{"formula": "CH3OH(ads) → CH3(ads) + OH(ads) on Ir(111) at an acac precoverage of 1.9 nm⁻²", "case": "1.61 nm² cell, acac: acetylacetonate", "xc": "rev-vdW-DF2", "remark": "this method missed its lab check on clean surfaces' barriers; the barrier may be too high, as the path starts above the reactants' lowest state; only an estimate, as no saddle converged; the clean surface's cell may differ in width", "ΔE_TS relative to the clean surface (gas-phase reference for both) [eV]": -0.20}
{"formula": "dissociation of adsorbed H2 into 2 H adatoms on Mo(321) at an acetylacetonate coverage of 2.4 nm⁻²", "case": "1.67 nm² cell, acac: acetylacetonate", "xc": "RPBE//rev-vdW-DF2", "remark": "the clean surface's cell may differ in width", "ΔE_TS relative to the clean surface (gas-phase reference for both) [eV]": 0.19}
{"formula": "(CH3)2NNH2(ads) → CH3N(CH2)NH2(ads) + H(ads) on Ru(0001) with 1.3 nm⁻² of preadsorbed 1,5-cyclooctadiene", "case": "1.59 nm² cell, cod: 1,5-cyclooctadiene", "xc": "RPBE//rev-vdW-DF2", "remark": "the clean surface's cell may differ in width", "ΔE_TS relative to the clean surface (gas-phase reference for both) [eV]": 0.48}
{"formula": "the reaction HCl* → Cl* + H* on Ru/Si-terminated CsCl-type RuSi(110) precovered with 8.2 Cl per nm²", "case": "0.97 nm² cell", "xc": "RPBE//rev-vdW-DF2", "remark": "the layer has a lower arrangement that the search missed; the surface itself rearranges; the layer rearranges into a higher form than its reference, and a lower one may exist; the search may have missed a lower arrangement of the layer; it binds differently on the clean surface", "ΔE_TS relative to the clean surface (gas-phase reference for both) [eV]": 0.84}
{"formula": "elementary step Ni(CO)4* → Ni(CO)3* + CO* on NiSi(111) (Ni/Si termination) precovered with 3.5 CH3 per nm²", "case": "lateral cell area: 1.16 nm²", "xc": "optB88-vdW//rev-vdW-DF2", "remark": "the same calculation in rev-vdW-DF2 missed its lab check on clean surfaces' barriers; the layer rearranges into a higher form than its reference, and a lower one may exist; it binds differently on the clean surface; the clean surface's value is doubtful", "ΔE_TS relative to the clean surface (gas-phase reference for both) [eV]": 0.84}
{"formula": "dissociation of adsorbed SiCl4 into adsorbed SiCl3 and Cl on the Si-terminated C54-TiSi2(111) surface precovered with 1.7 C6H6/nm²", "case": "lateral cell area: 1.82 nm²", "xc": "RPBE//rev-vdW-DF2", "remark": "the clean surface's cell may differ in width", "ΔE_TS relative to the clean surface (gas-phase reference for both) [eV]": -0.09}
{"formula": "splitting of surface-bound SiHCl3 into adsorbed SiHCl2 and one chlorine adatom on the silicon-terminated (10-12) face of NbSi2 precovered with 6.5 bromine atoms per square nanometer", "case": "lateral cell area: 1.53 nm²", "xc": "optB88-vdW//rev-vdW-DF2", "remark": "the same calculation in rev-vdW-DF2 missed its lab check on clean surfaces' barriers; the surface itself rearranges; the layer rearranges into a higher form than its reference, and a lower one may exist; the clean surface's value is doubtful; it binds differently on the clean surface", "ΔE_TS relative to the clean surface (gas-phase reference for both) [eV]": 2.69}
{"formula": "reaction Ru(Me-amd)2(CO)2* → Ru(Me-amd)(CO)2* + Me-amd* on Al-terminated RuAl(100) precovered with 4.3 C2H5 per nm²", "case": "1.61 nm² cell, Me-amd: N,N'-dimethylacetamidinate", "xc": "rev-vdW-DF2", "remark": "this method missed its lab check on clean surfaces' barriers; the barrier may be too high, as the path starts above the reactants' lowest state; only an estimate, as no saddle converged; it binds differently on the clean surface; the clean surface's value is doubtful", "ΔE_TS relative to the clean surface (gas-phase reference for both) [eV]": 2.05}
{"formula": "the reaction C2H2* → 2 CH* on Si-terminated Mo3Si(110) precovered with 11.8 N per nm²", "case": "1.35 nm² cell", "xc": "rev-vdW-DF2", "remark": "this method missed its lab check on clean surfaces' barriers; the layer has a lower arrangement that the search missed; the surface itself rearranges; the layer rearranges into a lower form than its reference; may include a further rebuilding of the surface", "ΔE_TS relative to the clean surface (gas-phase reference for both) [eV]": 0.37}
{"formula": "reaction SiH3CH3* → SiH2CH3* + H* on Si-terminated PtSi(011) (axes b < a < c) precovered with 3.8 CH3 per nm²", "case": "lateral cell area: 1.58 nm²", "xc": "RPBE//rev-vdW-DF2", "remark": "it binds differently on the clean surface", "ΔE_TS relative to the clean surface (gas-phase reference for both) [eV]": 0.40}
{"formula": "the reaction ScBr3* + Al* → ScBr2* + AlBr* on Al/Sc-terminated Al3Sc(111) precovered with 16.4 Al per nm²", "case": "1.16 nm² cell", "xc": "optB88-vdW//rev-vdW-DF2", "remark": "the same calculation in rev-vdW-DF2 missed its lab check on clean surfaces' barriers; the surface itself rearranges; the layer rearranges into a lower form than its reference", "ΔE_TS relative to the clean surface (gas-phase reference for both) [eV]": 0.12}
{"formula": "the reaction Rh(acac)(cod)* → Rh(cyclo[CH2CH2CHCHCH2CHCHCH])(acac)* + H* on Rh(111) precovered with 11.4 Al per nm²", "case": "1.57 nm² cell, acac: acetylacetonate, cod: 1,5-cyclooctadiene", "xc": "optB88-vdW//rev-vdW-DF2", "remark": "the same calculation in rev-vdW-DF2 missed its lab check on clean surfaces' barriers; the layer has a lower arrangement that the search missed; the search may have missed a lower arrangement of the layer; it binds differently on the clean surface", "ΔE_TS relative to the clean surface (gas-phase reference for both) [eV]": -1.14}
{"formula": "reaction Al(C2H5)3* → Al(C2H5)2* + C2H5* on Al-terminated γ-TiAl(110) precovered with 6.6 I per nm²", "case": "lateral cell area: 1.37 nm²", "xc": "optB88-vdW//rev-vdW-DF2", "remark": "the same calculation in rev-vdW-DF2 missed its lab check on clean surfaces' barriers; the surface itself rearranges; may include a further rebuilding of the surface; only an estimate, as no saddle converged; it binds differently on the clean surface", "ΔE_TS relative to the clean surface (gas-phase reference for both) [eV]": 1.66}
{"formula": "surface reaction SiH3N(CH3)2* → N(CH3)2* + SiH3* over Si-terminated tetragonal MoSi2(112) pre-covered by 1.8 adsorbed C6H6 per square nanometre", "case": "lateral cell area: 1.65 nm²", "xc": "optB88-vdW//rev-vdW-DF2", "remark": "the same calculation in rev-vdW-DF2 missed its lab check on clean surfaces' barriers; the barrier may be too high, as the path starts above the reactants' lowest state; the surface itself rearranges; the clean surface's cell may differ in width", "ΔE_TS relative to the clean surface (gas-phase reference for both) [eV]": 1.12}
{"formula": "reaction Al(CH3CH(CH2)CH3)3* → Al(CH3CH(CH2)CH3)2* + CH3CH(CH2)CH3* on Al/Ni-terminated NiAl(110) precovered with 1.8 CH3CH(CH2)CH3 per nm²", "case": "lateral cell area: 1.64 nm²", "xc": "optB88-vdW//rev-vdW-DF2", "remark": "the same calculation in rev-vdW-DF2 missed its lab check on clean surfaces' barriers; the clean surface's value is doubtful", "ΔE_TS relative to the clean surface (gas-phase reference for both) [eV]": -0.23}
{"formula": "reaction Cu(P(CH3)3)(acac)* → Cu(P(CH3)3)* + acac* on Al-terminated θ-CuAl2(001) precovered with 16.4 H per nm²", "case": "1.83 nm² cell, acac: acetylacetonate", "xc": "rev-vdW-DF2", "remark": "this method missed its lab check on clean surfaces' barriers; the surface itself rearranges; the layer rearranges into a higher form than its reference, and a lower one may exist; may include a further rebuilding of the surface; the clean surface's value is doubtful; further bonds break past the saddle", "ΔE_TS relative to the clean surface (gas-phase reference for both) [eV]": 1.63}